- RuRh3Zn2 [P4/mmm]: r2SCAN bulk elastic modulus 224 GPa
- orthorhombic ordered Hf0.375Zr0.5Ti0.125 [Pmm2]: r2SCAN theoretical bandgap 0.00 eV
- HfWB2 [Amm2]: r2SCAN Re(ε) at 633 nm 0.70, imaginary part of the relative permittivity at 633 nm 24
- monoclinic Mg2Pt3O8 [C2/m]: r2SCAN Bader partial charge averaged over Mg sites 1.77 e, Bader partial charge averaged over Pt sites 1.60 e, Bader partial charge averaged over O sites -1.04 e
- AuZr4S8 [F-43m]: r2SCAN G 24.8 GPa, tensile modulus 66.0 GPa, Poisson coefficient 0.33, theoretical density 4.57 g/cm3, bulk modulus (K) 65.8 GPa, universal elastic anisotropy (A_U) 0.55
- tetragonal CoRuZnGa [I-4m2]: r2SCAN DOS at the Fermi level 0.40 per eV per atom
- monoclinic Cu5Au5Al2 [C2/m]: r2SCAN ratio of absorption cross-section to particle volume for a small sphere suspended in water at wavelengths of 400 to 700 nm 25 μm²/μm³, ratio of absorption cross-section to particle volume for a small sphere suspended in water at wavelengths of 700 to 1350 nm 1.5 μm²/μm³
- CaSnTe2 [P4/mmm]: r2SCAN+rVV10 G 26.2 GPa, tensile modulus 65.8 GPa, Poisson coefficient 0.25, theoretical density 5.36 g/cm3, bulk modulus (K) 44.3 GPa, universal elastic anisotropy (A_U) 2.0
- orthorhombic Ti2RhCu3 [Fddd]: r2SCAN J_s 0.12 T, degree of spin polarisation at the Fermi energy 21 %
- orthorhombic SrScSi4 [Pbam]: r2SCAN ΔH_f -0.40 eV per atom
- Y2InBi [Cmcm]: r2SCAN+rVV10 resistivity–mean free path product along the worst axis 79.9 ×10⁻¹⁶ Ω m²
- monoclinic Sr2SnI6 [C2/m]: r2SCAN+rVV10 average electron effective mass 0.72 mₑ
- monoclinic La2RhAg [P2_1/m]: r2SCAN R at λ = 450 nm 53 %, R at λ = 550 nm 52 %, R at λ = 633 nm 52 %, R at λ = 650 nm 51 %
- orthorhombic LiMgAsO4 [Cmcm]: r2SCAN shifted to the HSE06 gap long-wavelength limit of the optical refractive index n_∞ 1.70, clamped-ion dielectric permittivity ε(∞) 2.90, refractive index at 589 nm 1.72, birefringence Δn at long wavelengths 0.031, 589 nm birefringence 0.031, Abbe no. 59
- monoclinic Ra2MnCl6 [P2_1/c]: r2SCAN+U+rVV10 average Bader volume per Ra atom 29.9 Å³, average Bader volume per Mn atom 11.2 Å³, average Bader volume per Cl atom 31.7 Å³
- Y12Co6Si [Im-3]: r2SCAN average Bader volume per Y atom 19.8 Å³, average Bader volume per Co atom 25.7 Å³, average Bader volume per Si atom 43.1 Å³
- tetragonal YMg4Pt5 [P4/mmm]: r2SCAN ratio of absorption cross-section to particle volume for a small sphere suspended in water at wavelengths of 400 to 700 nm 24 μm²/μm³, ratio of absorption cross-section to particle volume for a small sphere suspended in water at wavelengths of 700 to 1350 nm 3.7 μm²/μm³
- tetragonal Tl2ZnNiF6 [P4/mmm]: r2SCAN+U spacing between the uppermost valence band and the next one of like spin 0.00 eV
- trigonal Y3Ga5TiO14 [P321]: r2SCAN average electron effective mass 2.70 mₑ
- K3LiAuO4 [C2/c]: r2SCAN zz component of the Li electric-field-gradient tensor in its principal axis system -0.10 ×10²¹ V/m², η of the EFG at Li 0.93, absolute value of the nuclear quadrupole coupling constant of lithium 0.094 MHz, highest nuclear quadrupole resonance frequency of lithium 0.053 MHz
- monoclinic Y4BeI5 [C2/m]: r2SCAN+rVV10 resistivity–mean free path product along the worst axis 164 ×10⁻¹⁶ Ω m²
- Ti4Rh4Pt5 [I4/m]: r2SCAN orbital-resolved DOS at E_F for Ti 3d (eV⁻¹ per Ti atom) 0.54, orbital-resolved DOS at E_F for Rh 4d (eV⁻¹ per Rh atom) 0.53, orbital-resolved DOS at E_F for Pt 5d (eV⁻¹ per Pt atom) 0.26
- LaFeNiSi2 [I-4m2]: r2SCAN orbital-resolved DOS at E_F for La 5d (eV⁻¹ per La atom) 0.75, orbital-resolved DOS at E_F for La 4f (eV⁻¹ per La atom) 0.071, orbital-resolved DOS at E_F for Fe 3d (eV⁻¹ per Fe atom) 1.40, orbital-resolved DOS at E_F for Ni 3d (eV⁻¹ per Ni atom) 0.63, orbital-resolved DOS at E_F for Si 3p (eV⁻¹ per Si atom) 0.34
- orthorhombic FeNi4Cu [Pmmm]: r2SCAN plasma energy 6.06 eV, RMS Fermi velocity 3.58 ×10⁵ m/s, interconnect figure of merit ρλ 7.30 ×10⁻¹⁶ Ω m², ω_p,min 5.63 eV, highest plasma frequency ω_p in any direction 6.81 eV, figure of merit ρλ along the optimal transport axis 4.64 ×10⁻¹⁶ Ω m²
- tetragonal FeCu3Zn4 [P4/mmm]: r2SCAN iron 3d occupation number per atom 6.9, occupied Fe 3d band centre relative to E_F -2.73 eV, copper 3d occupation number per atom 9.8, occupied Cu 3d band centre relative to E_F -3.41 eV, zinc 3d occupation number per atom 10, occupied Zn 3d band centre relative to E_F -7.76 eV
- trigonal Mg2Ga2SeS4 [P-3m1]: r2SCAN+rVV10 bulk elastic modulus 46 GPa
- hexagonal iron(III) phosphite [P6_3/m]: r2SCAN+U shifted to the HSE06 gap refractive index at 589 nm (E ⊥ c) 1.74, n (E ∥ c, λ = 589 nm) 1.78
- monoclinic Co2Zn [C2/m]: r2SCAN smallest cobalt–cobalt separation d_min 2.43 Å, Co–Zn nearest-neighbor distance 2.51 Å
- tetragonal TiMoAl2 [P4/mmm]: r2SCAN Bader partial charge averaged over Ti sites 1.11 e, Bader partial charge averaged over Mo sites -1.25 e, Bader partial charge averaged over Al sites 0.07 e
- Ti2Ni2RhIrGa2 [P-4m2]: r2SCAN mean atomic volume 13.5 Å^3/atom
- triclinic SbClF8 [P-1]: r2SCAN+rVV10 shifted to the HSE06 gap refractive index for 589 nm light polarised at an angle of 30° to the b-axis 1.43, RI at 589 nm (vibration direction 32° from a) 1.58, refractive index n for 589 nm light polarised at 8° to the c axis 1.63
- FeRh5Zn2 [I4/mmm]: r2SCAN elastic constant C11 314 GPa, elastic constant C12 154 GPa, elastic constant C13 185 GPa, elastic constant C33 265 GPa, elastic constant C44 136 GPa, elastic constant C66 122 GPa